1. Ca2MgIr2Sn3 (space group Cm): r2SCAN meta-GGA ΔE_f -0.61 eV atom⁻¹
2. monoclinic Sc-Ru-Bi compound Sc4RuBi (space group C2/c, #15): r2SCAN meta-GGA Ru local moment -0.10 μ_B
3. tetragonal Ti-V-Ru compound TiV2Ru3 (space group P4/mmm, #123): r2SCAN meta-GGA average Bader charge of Ti 1.44 e, average Bader charge of V 1.12 e, average Bader charge of Ru -1.22 e
4. orthorhombic Cr-Rh-Al compound CrRh2Al8 (space group Immm, #71): r2SCAN meta-GGA Cr 3d PDOS at E_F (states/eV/Cr atom) 0.59, Rh 4d PDOS at E_F (states/eV/Rh atom) 0.17, Al 3p PDOS at E_F (states/eV/Al atom) 0.092
5. cubic Lu-Ru-Rh compound Lu2RuRh (space group Fm-3m, #225): r2SCAN meta-GGA Lu 5d PDOS at E_F (states/eV/Lu atom) 0.33, Lu 4f PDOS at E_F (states/eV/Lu atom) 0.004, Ru 4d PDOS at E_F (states/eV/Ru atom) 0.44, Rh 4d PDOS at E_F (states/eV/Rh atom) 0.25
6. K3ZrSe3 (space group C2/m): r2SCAN meta-GGA r²SCAN energy gap without spin-orbit interaction 0.69 eV
7. tetragonal cesium platinum hydride (Cs2PtH4) (space group P42/mnm, #136): r2SCAN meta-GGA average Bader charge of Cs 0.81 e, average Bader charge of Pt -0.23 e, average Bader charge of H -0.35 e
8. orthorhombic Cu2GaSbS4 (space group Pmn21, #31): r2SCAN meta-GGA calculated density 4.47 g/cm3
9. tetragonal CuAl3As2Se2 (space group P-4m2, #115): r2SCAN meta-GGA energy spacing of the two uppermost valence bands 0.00 eV
10. tetragonal Ti-Pd-Pt compound TiPd3Pt4 (space group I4/mmm, #139): r2SCAN meta-GGA ε″ (interband, 3 eV) 17, ε″ (interband, 5 eV) 4.9
11. tetragonal Cu-Ni-Sn compound Cu2NiSn (space group P4/mmm, #123): r2SCAN meta-GGA lightness in the CIE L*a*b* color space 79, CIELAB a* -2, CIE 1976 b* coordinate 6, CIELAB chroma C* 6
12. rhombohedral Hf-Mn compound HfMn2 (space group R-3m, #166): r2SCAN meta-GGA K_0 68 GPa
13. monoclinic rubidium mercury manganese chloride (RbHgMnCl5) (space group C2/c, #15): HSE06 hybrid DFT theoretical energy band gap 3.03 eV
14. rhombohedral Nb-Al compound Nb6Al7 (space group R-3m, #166): r2SCAN meta-GGA 4d orbital population per Nb atom (occupied states) 4.3, mean energy of the filled niobium 4d states measured from the Fermi level -2.11 eV, 3p orbital population per Al atom (occupied states) 2.2, mean energy of the filled aluminum 3p states measured from the Fermi level -3.93 eV
15. tetragonal Pd-Pt-In compound Pd4Pt5In4 (space group I4/m, #87): r2SCAN meta-GGA shear elastic modulus 46.5 GPa, E 128 GPa, negative ratio of transverse to axial strain 0.38, calculated density 14.4 g/cm3, bulk modulus of elasticity 174 GPa, universal anisotropy 0.49
16. Ca2ZnSi (space group P21/m): r2SCAN meta-GGA elastic stiffness C44 44.6 GPa, elastic stiffness C55 28.4 GPa, elastic stiffness C66 44.8 GPa, elastic stiffness C15 -1.1 GPa, elastic stiffness C25 -1.8 GPa, elastic stiffness C35 8.6 GPa
17. monoclinic C7H5N4Tl (space group C2/c, #15): r2SCAN+rVV10 2p orbital population per N atom (occupied states) 3.3, DOS-weighted average of E − E_VBM over occupied N 2p states -3.91 eV, 1s orbital population per H atom (occupied states) 0.7, DOS-weighted average of E − E_VBM over occupied H 1s states -5.50 eV
18. rhombohedral ordered NaBr0.5Cl0.5 (space group R-3m, #166): r2SCAN meta-GGA conduction-band effective mass 0.38 m_0
19. triclinic Na4MnSbO6 (space group P1, #1): HSE06 hybrid DFT theoretical energy band gap 2.85 eV
20. AlCr2VO6 (space group R3): r2SCAN+U 2p orbital population per O atom (occupied states) 5.1, DOS-weighted average of E − E_VBM over occupied O 2p states -4.45 eV
21. triclinic Ta-Nb-W compound Ta8Nb3W2 (space group P-1, #2): r2SCAN meta-GGA shear elastic modulus 65.1 GPa, E 177 GPa, negative ratio of transverse to axial strain 0.36, calculated density 15.2 g/cm3, bulk modulus of elasticity 209 GPa, universal anisotropy 0.07
22. tetragonal Tl4TeBr2 (space group I-42d, #122): r2SCAN shifted to the HSE06 gap + SOC theoretical optical absorption onset relative to E_g 0.30 eV, direct optical absorption onset E_onset at 10 μm⁻¹ 2.07 eV, direct optical absorption coefficient α at λ = 589 nm 11 per μm, ideal solar cell efficiency for a 0.5 μm thick absorber with direct absorption only 24.6 %
23. Hf2ZrCoCu2Al3 (space group Amm2): r2SCAN meta-GGA real part of the dielectric function at 633 nm -0.37, imaginary relative permittivity (2nk) at 633 nm 21
24. monoclinic RbKGeSe2S (space group C2/m, #12): r2SCAN+rVV10 conduction-band effective mass 0.87 m_0